Computed values

rev-vdW-DF2 gives the isomerization of adsorbed cyclo[BBB] to adsorbed open-chain BBB on the (110) surface of molybdenum (remark: this method missed its lab check) an activation barrier from the adsorbed reactant of 0.09 eV.
RPBE//rev-vdW-DF2 predicts that the reaction SiHI* → SiH* + I* on Si-terminated ZrSi2(021) (axes c < a < b) has an activation barrier from the adsorbed reactant of 0.32 eV.
r²SCAN+rVV10//rev-vdW-DF2 predicts that the decomposition of Mo(OH)Cl₄* into MoOCl₄* and H* over the Mo/Si-terminated (110) facet of MoSi₂ in its tetragonal phase (remark: the same calculation in rev-vdW-DF2 missed its lab check) has an activation barrier from the adsorbed reactant of 1.57 eV.
optB88-vdW//rev-vdW-DF2 predicts that the reaction Ru(chd)(CO)* → Ru(chd)* + CO* on Ru/Si-terminated CsCl-type RuSi(110) (chd: 1,3-cyclohexadiene) (remark: the same calculation in rev-vdW-DF2 missed its lab check) has an activation barrier from the adsorbed reactant of 0.58 eV.